First-principles data

compound; case; functional; remark; result
polar orthorhombic (Pca21) Hf0.5Zr0.5O2; clamped to the polar phase's (101) plane at +3% biaxial strain, in its own lowest orientation, one quasi-random Hf16Zr16O64 cell; HSE06 on r2SCAN+rVV10 geometries; not checked against measurements; theoretical E_gap 5.56 eV
ZrN(100) surface carrying 1.2 adsorbed chlorine atoms per nm², with no adsorbates beforehand; removal of one surface atom as ZrCl(g), 0.84 nm^2 surface supercell; r2SCAN+rVV10; "not checked against measurements; an upper bound"; E_rem, lowest value among the sites found, any ligands sourced from the surface 8.70 eV